DFT results

According to DFT-r2SCAN, substitutional W on the vanadium site (W_V) in V2ZrO7 (Pa-3) (1-in-8 replacement) (remark: doubtful) has a net spin moment of the cell of 0.454 μB and a largest spin moment on one atom of 0.268 μB.

At the DFT-r2SCAN level, substitutional W on the Cd site (W_Cd) in In2CdO4 (I4_1/amd) (1-in-4 replacement) (remark: doubtful: the moment doesn't fit the electron count, so bands are partly filled on this k-mesh) shows a net spin moment of the cell of 2.111 μB and a largest spin moment on one atom of 1.008 μB.

At the TASK level, substitutional Te on the I site (Te_I) in CuI (P-3m1) (1-in-18 replacement) shows a net spin moment of the cell of 0.994 μB and a largest spin moment on one atom of 0.171 μB.

According to DFT-r2SCAN, the neutral Rb vacancy (V_Rb) in CdSrRb2As2 (P-4m2) (24-atom simulation cell) has a net spin moment of the cell of 1 μB and a largest spin moment on one atom of 0.188 μB.

According to DFT (LDA), Nb substituting for In (site 2 of 2) in gamma-InSe (R3m) (1 in 14) has a net spin moment of the cell of 2 μB and a largest spin moment on one atom of 1.301 μB.

According to SOGGA, the neutral F vacancy (V_F) in RbClF (I4/mmm) (30-atom simulation cell) has a net spin moment of the cell of 1 μB and a largest spin moment on one atom of 0.442 μB.

At the DFT (LDA) level, substitutional Ti on the vanadium site (Ti_V) in scheelite-type VYO4 (1-in-4 replacement) shows a net spin moment of the cell of 0.977 μB and a largest spin moment on one atom of 0.137 μB.

At the DFT-PBEsol level, the neutral Zn vacancy (V_Zn) in Pb2ZnCdCs4 (C2/m) (32-atom simulation cell) shows a net spin moment of the cell of 0.070 μB and a largest spin moment on one atom of 0.003 μB.

At the DFT-PBEsol level, the neutral Cl vacancy (V_Cl) (site 6 of 8) in W6PCl17 (Imm2) (24-atom simulation cell) shows a net spin moment of the cell of 1 μB and a largest spin moment on one atom of 0.771 μB.

At the rVV10 level, substitutional Sb on the Se site (Sb_Se) (site 2 of 3) in Pt2HfS3Se3 (P3m1) (1-in-12 replacement) (remark: doubtful) shows a net spin moment of the cell of 0.333 μB and a largest spin moment on one atom of 0.097 μB.

According to DFT-PBEsol, the neutral O vacancy (V_O) in OsTl2NiO6 (Fm-3m) (40-atom simulation cell) (remark: not the ground state; doubtful: the moment doesn't fit the electron count, so bands are partly filled on this k-mesh) has a net spin moment of the cell of 5.899 μB and a largest spin moment on one atom of 1.567 μB.

At the DFT-r2SCAN level, the neutral K vacancy (V_K) (14-fold site) in anti-K2NiF4-type K4OBr2 (35-atom simulation cell) shows a net spin moment of the cell of 1 μB and a largest spin moment on one atom of 0.214 μB.

At the DFT-PBEsol level, substitutional C on the O site (C_O) (3-fold site) in SnSrO3 (Imma) (1-in-18 replacement) shows a net spin moment of the cell of 2 μB and a largest spin moment on one atom of 1.168 μB.

At the HSE12 level, neutral antisite Ti on the Sr sublattice (Ti_Sr) in RuTiSr2O6 (Fm-3m) (40-atom simulation cell) shows a net spin moment of the cell of 6 μB and a largest spin moment on one atom of 1.244 μB.

According to DFT-r2SCAN, Nb substituting for Sn in Cu2CdSnSe3Te (P1) (1 in 5) has a net spin moment of the cell of 0.965 μB and a largest spin moment on one atom of 0.681 μB.

According to r2SCAN+D3(BJ), substitutional Ca on the Sc site (Ca_Sc) in BiScSr2O6 (P2_1/c) (1-in-4 replacement) has a net spin moment of the cell of 1 μB and a largest spin moment on one atom of 0.061 μB.

According to MGGAC, substitutional P on the S site (P_S) (site 4 of 4) in SnHf2S4Se2 (P3m1) (1-in-16 replacement) (remark: doubtful: the moment doesn't fit the electron count, so bands are partly filled on this k-mesh) has a net spin moment of the cell of 0.750 μB and a largest spin moment on one atom of 0.183 μB.

According to DFT (LDA), substitutional Y on the Zr site (Y_Zr) (site 1 of 2) in ordered Hf0.25Zr0.75O2 (P-4m2) (Y doping level: 16.7%) (remark: doubtful: the moment doesn't fit the electron count, so bands are partly filled on this k-mesh) has a net spin moment of the cell of 0.850 μB and a largest spin moment on one atom of 0.059 μB.

According to DFT-r2SCAN, substitutional Ag on the Zn site (Ag_Zn) (site 2 of 3) in ordered Mg0.5Zn0.5O (Pmm2) (1-in-8 replacement) has a net spin moment of the cell of 1 μB and a largest spin moment on one atom of 0.296 μB.

According to DFT-r2SCAN, the neutral Al vacancy (V_Al) (site 1 of 2) in AlInO3 (R3) (40-atom simulation cell) has a net spin moment of the cell of 3 μB and a largest spin moment on one atom of 0.540 μB.

At the WC level, Tl substituting for Cd in BeCd3Se4 (P-43m) (1 in 12) (remark: doubtful: the moment doesn't fit the electron count, so bands are partly filled on this k-mesh) shows a net spin moment of the cell of 0.840 μB and a largest spin moment on one atom of 0.115 μB.

At the DFT-r2SCAN level, the neutral Se vacancy (Vac_Se) (site 6 of 7) in a sheet of Pt3V2S3Se7 (30-atom simulation cell) (remark: doubtful: the moment doesn't fit the electron count, so bands are partly filled on this k-mesh) shows a net spin moment of the cell of 2.892 μB and a largest spin moment on one atom of 1.325 μB.

According to DFT-r2SCAN, the neutral Sr vacancy (V_Sr) in a sheet of CaSr2I6 (45-atom simulation cell) has a net spin moment of the cell of 2 μB and a largest spin moment on one atom of 0.419 μB.

At the r2SCAN+D3(BJ) level, substitutional Se on the Cl site (Se_Cl) in LaRb3Cl6 (R-3) (1-in-18 replacement) shows a net spin moment of the cell of 1 μB and a largest spin moment on one atom of 0.736 μB.

According to DFT-r2SCAN, substitutional Pb on the Pt site (Pb_Pt) (next to 4 Mn, 6 Ni and 2 Pt) in Ni4Pt2FeMn (Pmm2) (1-in-8 replacement) (remark: doubtful) has a net spin moment of the cell of 42.25 μB.

According to DFT-r2SCAN, a neutral Mg vacancy (site 3 of 3) in CaMg6ZnO8 (P4/mmm) (32-atom cell) (remark: doubtful: the moment doesn't fit the electron count, so bands are partly filled on this k-mesh) has a net spin moment of the cell of 1.778 μB and a largest spin moment on one atom of 0.202 μB.

According to r2SCAN+D3(BJ), substitutional Cl on the Se site (Cl_Se) in AlInCdSe4 (I-4) (1-in-20 replacement) (remark: doubtful: the moment doesn't fit the electron count, so bands are partly filled on this k-mesh) has a net spin moment of the cell of 0.750 μB and a largest spin moment on one atom of 0.204 μB.

According to r2SCAN+rVV10, substitutional Li on the Sn site (Li_Sn) in 2H-SnS2 (Li doping level: 11.1%) (remark: doubtful: the moment doesn't fit the electron count, so bands are partly filled on this k-mesh) has a net spin moment of the cell of 1.551 μB and a largest spin moment on one atom of 0.207 μB.

At the r2SCAN+D3(BJ) level, Y substituting for Ba in BaH5O3Cl (P4/nmm) (1 in 4) shows a net spin moment of the cell of 0.969 μB and a largest spin moment on one atom of 0.377 μB.

According to DFT (LDA), substitutional Se on the I site (Se_I) (5-fold site) in LaCs3I6 (P4_2/m) (1-in-24 replacement) has a net spin moment of the cell of 1 μB and a largest spin moment on one atom of 0.798 μB.

According to MS-PBEl, the neutral H vacancy (V_H) in RhNaK2H6 (P-3m1) (30-atom simulation cell) has a net spin moment of the cell of 1 μB and a largest spin moment on one atom of 0.315 μB.

At the DFT-PBEsol level, Co substituting for In in chalcopyrite AgInSe2 (I-42d) (1 in 8) shows a net spin moment of the cell of 2.001 μB and a largest spin moment on one atom of 1.648 μB.